First-principles data

As4Sc8Se3(20-1) (C2/m, no. 12) was studied in r2SCAN+rVV10, where its surface energy γ equals 0.84 J/m2.
The (114) surface of MgCdSn2P4 (I-4) was studied in r2SCAN+rVV10, where its surface energy γ equals 0.96 J/m2.